r²SCAN predicts that Cu₆OF₁₁ (P1, #1) has an average net Bader charge per Cu atom of 1.44 e, an average net Bader charge per O atom of -0.88 e and an average net Bader charge per F atom of -0.71 e. r²SCAN predicts that Ti₅MgN₆ (C2/m, #12) has an average net Bader charge per Mg atom of 1.72 e, an average net Bader charge per Ti atom of 1.88 e and an average net Bader charge per N atom of -1.86 e. r²SCAN predicts that PtIrSi₂ (Pmc2₁, #26) has an average net Bader charge per Ir atom of -1.39 e, an average net Bader charge per Pt atom of -1.19 e and an average net Bader charge per Si atom of 1.29 e. r²SCAN gives BeCsF₃ (Pnma, #62) an average net Bader charge per Cs atom of 0.94 e, an average net Bader charge per Be atom of 1.78 e and an average net Bader charge per F atom of -0.91 e. r²SCAN predicts that Ir₂MgLa₂ (C2/c, #15) has an average net Bader charge per La atom of 1.33 e, an average net Bader charge per Mg atom of 1.37 e and an average net Bader charge per Ir atom of -2.01 e. r2SCAN+rVV10 predicts that C₄H₁₂AlLi (P2₁/c, #14) has an average net Bader charge per Li atom of 0.90 e, an average net Bader charge per Al atom of 2.38 e, an average net Bader charge per C atom of -0.76 e and an average net Bader charge per H atom of -0.02 e. r²SCAN predicts that Zn₂IrMo (P4mm, #99) has an average net Bader charge per Mo atom of 0.63 e, an average net Bader charge per Ir atom of -0.81 e and an average net Bader charge per Zn atom of 0.09 e. r²SCAN predicts that Ga₄Ti₈C₃N (P3̄m1, #164) has an average net Bader charge per Ti atom of 1.50 e, an average net Bader charge per Ga atom of -0.97 e, an average net Bader charge per C atom of -2.07 e and an average net Bader charge per N atom of -1.93 e.